First-principles data

## YInScAlN4 (P2/m)
r2SCAN0 results
remark: doubtful: it includes the strain energy of another functional's geometry
alloy formation enthalpy from the P2/m parent compounds Y$_2$ScAlN$_4$ and In$_2$ScAlN$_4$: -37.66 meV per atom